Calculated properties

V4Cr3 (space group Cm) | HSE | near-Fermi-level density of states (DOS, window half-width ≈ 0.2 eV) 0.770 states/eV per atom
Ti3Co2 (space group P4/mmm), Ir substituting for Co (13-fold site), 1 in 16 | GGA-PBEsol (remark: doubtful) | near-Fermi-level density of states (DOS, window half-width ≈ 0.4 eV) 1.097 states/eV per atom | net spin magnetisation per cell 8.273 μ_B | max. atomic spin moment ms 0.930 μ_B
LaRuSi2(010) surface (space group P2_1/m), 4.1 Å film | r²SCAN | E_surf 1.36 J/m^2
CaFe2SiP (space group I4mm) | PBEsol+DMFT | maximum long-time d-shell magnetic moment in the paramagnetic phase 0.314 μ_B | largest equal-time local magnetic moment of any d shell 1.682 μ_B | quasiparticle mass enhancement 1/Z 1.420
Cu2Te2O5Cl2 (space group P-4), Br_Cl, 1 in 8 | WC (remark: not the ground state) | net spin magnetisation per cell 6.002 μ_B | max. atomic spin moment ms 0.555 μ_B
IrRh2Co4(100) surface (space group C2/m), 12.7 Å film | GGA-PBEsol | E_surf 2.69 J/m^2
Zr2CuS4 (space group I4_1/amd), Au_Cu, 1 in 4 | rSCAN | near-Fermi-level density of states (DOS, window half-width ≈ 0.4 eV) 0.377 states/eV per atom
Hf10NiPd (space group C2/m) | r²SCAN | V/N 20.4 Å³/atom
YZnNiGe2 (space group I-4m2), Zr_Y, 1 in 5 | r²SCAN | a-axis lattice constant 3.983 angstrom | unit-cell edge length c 10.39 angstrom | average of the 16 shortest interatomic distances from the doping site 3.161 angstrom | atomic volume change ΔΩ/Ω0 -1.620 %
ZrTa2Ir2Ga2(10-11) surface (space group R-3m), 11.1 Å film | OFR2 | vacuum work function 4.57 eV
Cs2GeSe3 (space group C2/m), Sb_Se (site 1 of 3), 1 in 18 | BEEF-vdW | net spin magnetisation per cell 1 μ_B | max. atomic spin moment ms 0.286 μ_B
VPtS4 (space group C2/m), v_Pt×, 36-atom cell, from the pure elements | r²SCAN (remark: doubtful: it includes the strain energy of another functional's geometry) | energy of formation 3.53 eV
GaB2P3 (space group P3m1), Zn substituting for Ga (site 1 of 2), 1 in 8 | GGA-PBEsol | energy of substitution -0.15 eV
LaY2AlC (space group P4/mmm), V_C×, 40-atom cell | HSE12s | near-Fermi-level density of states (DOS, window half-width ≈ 0.4 eV) 0.335 states/eV per atom
Sc2Ga3AlN6 (space group Cmmm) | r²SCAN | hole eff. mass (directional harmonic avg.) 0.403 m_e
Ta2Nb2CrN5(110) surface (space group I4mm), 6.5 Å film | BEEF-vdW (remark: not the ground state; doubtful) | near-Fermi-level density of states (DOS, window half-width ≈ 0.2 eV) 0.442 states/eV per atom
MnFe3 (space group I4/mmm), (100) surface, 3.4 Å film | HSE | calculated band-gap energy 0.00 eV
rock-salt SnAs (space group Fm-3m), (110) surface, 8.1 Å film | r2SCAN+rVV10 (remark: doubtful) | near-Fermi-level density of states (DOS, window half-width ≈ 0.2 eV) 0.495 states/eV per atom
Ba5Ca (space group Amm2), Ba_Ca×, 36-atom cell, Ca-rich | PET-OMat-S (machine-learned potential) | energy of formation -0.11 eV
Cu2CdSiS2Se2 (space group P1) | HSE | calculated band-gap energy 1.89 eV
Al2PAs (space group C2/m) | r²SCAN | near-Fermi-level density of states (DOS, window half-width ≈ 0.4 eV) 0.168 states/eV per atom
Ti4CuGa5 (space group P4/m) | r²SCAN | V/N 15.1 Å³/atom
ScSbO4 (space group P2_1/c) | r²SCAN | E_form -2.62 eV/atom
MoCr (space group Fd-3m) | GGA-PBEsol | E_form 0.09 eV/atom
Mg8AuAl2(001) surface (space group Immm), 21.4 Å film | BEEF-vdW | near-Fermi-level density of states (DOS, window half-width ≈ 0.2 eV) 0.374 states/eV per atom
Hf3Zr2C2N3 (space group I4mm) | SevenNet-0 (machine-learned potential) (remark: without LO-TO splitting) | highest Γ-point phonon frequency 596 cm-1
Pd5Ag2 (space group C2/c) | PET-MAD-S 1.6 (machine-learned potential) | V/N 15.6 Å³/atom
HfCu2(10-11) surface (space group P6/mmm), 6.7 Å film | r2SCAN+SOC | vacuum work function 4.02 eV
CsCl2 (space group I4/mmm), V_Cl× (6-fold site), 30-atom cell | EV93 | calculated HOMO-LUMO energy gap ΔEHL 0.934 eV
Si8C7Ge (space group Pmm2), V_C× (site 3 of 5), 32-atom cell, from the pure elements | GGA-PBEsol (remark: doubtful) | energy of formation 1.86 eV
CrRh3(111) surface (space group Pm-3m), 8.6 Å film | LDA | vacuum work function 5.27 eV
L12 TaRh3(111) surface, 11.1 Å film | r2SCAN+SOC | near-Fermi-level density of states (DOS, window half-width ≈ 0.2 eV) 0.795 states/eV per atom